{"formula": "rhombohedral BMg2Ni3", "sg": "R-3m, No. 166", "case": "neutral nickel monovacancy (V_Ni), periodic cell with 24 atoms", "xc": "r2SCAN meta-GGA", "electronic DOS in a window of about ±0.4 eV centered on the Fermi energy [states/eV per atom]": 0.501}
{"formula": "monoclinic Ca4Hf4O11", "sg": "Pm, No. 6", "case": "yttrium-on-hafnium substitution (Y_Hf) (6-fold site), sublattice concentration 1/8", "xc": "DFT (PBEsol)", "cell spin magnetic moment [μB]": 1, "highest spin moment of any atom [μB]": 0.032}
{"formula": "trigonal Hf2N4Ti3", "sg": "P-3m1, No. 164", "case": "zirconium-on-titanium substitution (Zr_Ti) (3-fold site), sublattice concentration 1/12", "xc": "r²SCAN+rVV10", "electronic DOS in a window of about ±0.4 eV centered on the Fermi energy [states/eV per atom]": 0.441}
{"formula": "monoclinic ClH2O2Tb", "sg": "P2_1/m, No. 11", "xc": "HLE17", "remark": "not the ground state", "highest spin moment of any atom [μB]": 5.638}
{"formula": "tetragonal Ag2Cu7", "sg": "I4/mmm, No. 139", "xc": "r2SCAN meta-GGA", "V/N [Å3/atom]": 12.8}
{"formula": "trigonal ordered SnS1.5Te0.5", "sg": "P3m1, No. 156", "case": "germanium-on-tin substitution (Ge_Sn) (next to 3 S and 3 Te), sublattice concentration 1/8", "xc": "r²SCAN+D3(BJ)", "substitution energy [eV]": 0.65}
{"formula": "monoclinic ordered Mo0.5W0.5Ni4", "sg": "P2/m, No. 10", "xc": "EAM (force field)", "V/N [Å3/atom]": 12.3}
{"formula": "YCu2Si2", "sg": "I4/mmm", "case": "(100) surface, 5.9 Å film", "xc": "DFT-LDA", "electronic DOS in a window of about ±0.2 eV centered on the Fermi energy [states/eV per atom]": 0.548}
{"formula": "triclinic I2PdSe(110) slab", "sg": "P-1, No. 2", "case": "10.7 Å thick film", "xc": "HSE06 hybrid DFT", "electron affinity [eV]": 4.89}
{"formula": "orthorhombic IrLaO7Y2", "sg": "Cmcm, No. 63", "xc": "DFT (PBEsol)", "electronic DOS in a window of about ±0.4 eV centered on the Fermi energy [states/eV per atom]": 0.376, "DOS spin polarization near E_F [%]": -26.54, "highest spin moment of any atom [μB]": 0.905}
{"formula": "orthorhombic Ga2O3(010) slab", "sg": "Pbcn, No. 60", "case": "7.5 Å thick film", "xc": "HSEsol", "ionization energy [eV]": 7.69}
{"formula": "tetragonal HfRh2Y2(100) slab", "sg": "P4/mbm, No. 127", "case": "13.9 Å thick film", "xc": "DFT-LDA", "electronic DOS in a window of about ±0.2 eV centered on the Fermi energy [states/eV per atom]": 1.022}
{"formula": "orthorhombic CdHg2SeTe2(100) slab", "sg": "Imm2, No. 44", "case": "6.8 Å thick film", "xc": "MACE-MPA-0 (machine-learned potential)", "surface energy γ [J/m2]": 0.14}
{"formula": "trigonal LaP2Pt2Sr", "sg": "P-3m1, No. 164", "xc": "MACE-MPA-0 (machine-learned potential)", "Hill-averaged shear modulus G_H [GPa]": 41.57, "polycrystalline Young's modulus (Hill) [GPa]": 109.3, "c11 [GPa]": 178.4, "c12 [GPa]": 93.23, "c13 [GPa]": 54.78, "c33 [GPa]": 139.9}
{"formula": "CrMn2Si", "sg": "P4/mmm", "case": "neutral Cr vacancy, 32-atom cell", "xc": "r2SCAN meta-GGA", "remark": "doubtful: the cells may be in different spin or electronic states, so their differences needn't come from the stated change", "average nearest-neighbor outward relaxation at the defect site [Å]": -0.065, "maximum atomic displacement in the host lattice [Å]": 0.071}
{"formula": "Ru2Co2CuAl5", "sg": "P4/mmm", "case": "(101) surface, 11.6 Å film", "xc": "HSE06 hybrid DFT", "remark": "doubtful", "DOS spin polarization near E_F [%]": -1.57}
{"formula": "orthorhombic ordered Mg0.5Zn0.5Se", "sg": "Cmmm, No. 65", "xc": "PET-OMAD-S (machine-learned potential)", "formation energy from the elements [eV/atom]": -0.89}
{"formula": "orthorhombic CaLiSb(001) slab", "sg": "Pnma, No. 62", "case": "8.2 Å thick film", "xc": "r2SCAN meta-GGA", "surface energy γ [J/m2]": 0.76}
{"formula": "trigonal CuIr4RuW2", "sg": "P3m1, No. 156", "xc": "SG4", "electronic DOS in a window of about ±0.2 eV centered on the Fermi energy [states/eV per atom]": 0.739}
{"formula": "monoclinic Ga3LaZn(001) slab", "sg": "P2_1/m, No. 11", "case": "5.7 Å thick film", "xc": "r2SCAN meta-GGA", "remark": "doubtful", "WF [eV]": 3.59}
{"formula": "tetragonal AgNbZr2(110) slab", "sg": "P4/mmm, No. 123", "case": "7.2 Å thick film", "xc": "DFT (PBEsol)", "electronic DOS in a window of about ±0.2 eV centered on the Fermi energy [states/eV per atom]": 1.415}
{"formula": "orthorhombic GaSbSr(100) slab", "sg": "Pnma, No. 62", "case": "12.1 Å thick film", "xc": "PET-OMAD-S (machine-learned potential)", "surface energy γ [J/m2]": 0.80}
{"formula": "Mg2HgTe3", "sg": "Cc", "xc": "MACE-MPA-0 (machine-learned potential)", "incompressibility [GPa]": 34}
{"formula": "monoclinic CoNi4Pd3", "sg": "C2/m, No. 12", "case": "zinc-on-cobalt substitution (Zn_Co), sublattice concentration 1/4", "xc": "HSE06 hybrid DFT", "highest spin moment of any atom [μB]": 2.372}
{"formula": "trigonal ordered In0.75Ga0.25Te0.5Se0.5", "sg": "P3m1, No. 156", "case": "neutral gallium monovacancy (V_Ga) (site 1 of 2), 48-site supercell, all Δμ = 0 relative to the elemental phases", "xc": "DFT-LDA", "remark": "doubtful: it includes the strain energy of another functional's geometry", "formation enthalpy [eV]": 2.15}
{"formula": "CuSiF6", "sg": "P-1", "xc": "DFT (PBEsol)", "theoretical gap between the highest occupied and lowest unoccupied levels [eV]": 0.434}
{"formula": "monoclinic O4RhSb", "sg": "P2_1/c, No. 14", "xc": "SevenNet-l3i5 (machine-learned potential)", "Hill-averaged shear modulus G_H [GPa]": 81.20, "polycrystalline Young's modulus (Hill) [GPa]": 215.2, "Hill-averaged Poisson ratio": 0.325, "longitudinal wave velocity of the polycrystalline aggregate [km/s]": 6.765, "polycrystalline shear wave velocity [km/s]": 3.445, "Debye characteristic temperature from elastic data [K]": 506.6}
{"formula": "tetragonal GaNi14Ta", "sg": "P4/mmm, No. 123", "case": "iron-on-nickel substitution (Fe_Ni) (site 1 of 5), sublattice concentration 1/28", "xc": "r2SCAN meta-GGA", "lattice constant a [Å]": 5.017, "c [Å]": 7.051, "average bond length at the dopant site (12 nearest neighbors) [Å]": 2.492, "per-atom volume change ΔV/V_0 [%]": 0.315}
{"formula": "CaI6Sr2", "case": "neutral iodine monovacancy (V_I) (next to 3 Sr) in a sheet, periodic cell with 45 atoms", "xc": "r²SCAN+D3(BJ)-ATM", "cell spin magnetic moment [μB]": 1, "highest spin moment of any atom [μB]": 0.071}
{"formula": "cubic F6SnSr(001) slab", "sg": "Fm-3m, No. 225", "case": "13.1 Å thick film", "xc": "HSE06 hybrid DFT", "theoretical min. direct gap [eV]": 7.490}
{"formula": "monoclinic ordered CuSbSe0.5S0.5Te", "sg": "P2/m, No. 10", "xc": "HSE06+D3(BJ)", "theoretical band gap [eV]": 0.86}
{"formula": "monoclinic FeS4V2", "sg": "C2/m, No. 12", "xc": "DFT (PBEsol)", "electronic DOS in a window of about ±0.4 eV centered on the Fermi energy [states/eV per atom]": 0.716, "DOS spin polarization near E_F [%]": -12.94, "highest spin moment of any atom [μB]": 0.708, "excess enthalpy over a mechanical mixture of C2/m V3S4 and C2/m Fe3S4 [meV atom⁻¹]": -28.01}